{"compound": "trigonal MnZnPI", "space_group": "P3m1, no. 156", "method": "PET-OMat-S (machine-learned potential)", "remark": "not the ground state", "lowest Γ-point phonon frequency excluding acoustic modes (imaginary reported as negative) [cm-1]": 32.90}